A (001) slab of AgZn4 in Immm (20.4 Å thick film) was studied in OFR2, where its work function equals 4.0 eV.
A (100) slab of Co5Pt4 in I4/mmm (7.8 Å thick film) was studied in DFT (r2SCAN), where its work function equals 4.6 eV.
Within HISS, a (001) slab of Ir5Rh4 in Immm (5.7 Å thick film) is found to have a work function of 5.4 eV.
A (001) slab of Ta5Ru6Cu in Immm (6.6 Å thick film) was studied in DFT (r2SCAN), where its work function equals 4.9 eV.
A (10-10) slab of Sc3Pt2Ga3 in P-62m (6.1 Å thick film) was studied in HSE12, where its work function equals 3.4 eV.
Within DFT-PBEsol, a (10-10) slab of TiFeP in P-62m (10.2 Å thick film) is found to have a work function of 3.8 eV.
Within mBEEF, a (100) slab of ordered Hf0.5Ti0.5TaGe in I4mm (3.8 Å thick film) is found to have a work function of 3.9 eV.
Within HISS, a (110)-oriented film of Ti5Ru3 (around 9 Å in thickness) is found to have a work function of 4.5 eV.
A 2D form of Ta2W3S8Se2 in Cm (thickness of 2 layers) was studied in r2SCAN+D3(BJ), where its work function equals 5.6 eV.
Within MS-B86bl, a (100) slab of YFe4Si2 in P4_2/mnm (10.5 Å thick film) is found to have a work function of 4.4 eV.
Within BEEF-vdW, a (001) slab of Ti2NbSi6 in C222 (6.6 Å thick film) is found to have a work function of 4.1 eV.
A (100) slab of Mg2Rh2Si in P4/mbm (6.1 Å thick film) was studied in DFT-PBEsol, where its work function equals 3.8 eV.